a-SiO2 terminated by OH at an areal density of 4.1 nm⁻², band of the umbrella of CH3 bonded to N (2 modes per cell) at the reacting site before the step O-H* + (O)2Hf(C5H5)(NMe2)* → (O)3Hf(C5H5)* + HNMe2 (earlier: HfCp(NMe2)3 binds at O-H and loses NMe2 as HNMe2, then the grafted group loses NMe2 as HNMe2 to another O-H), 1.5 nm² supercell / r²SCAN+rVV10 (remark: not checked against measurements; one small patch, and a learned potential made the glass) / infrared band strength per cell for out-of-plane polarisation: 0.5 km/mol